[PET-OMAD-S (machine-learned potential)] ordered Sn0.6Si0.3Ge0.1 (No. 8): volume = 28.3 Å³/atom
[r2SCAN] Cs2NiPo2 (No. 71): volume = 40.1 Å³/atom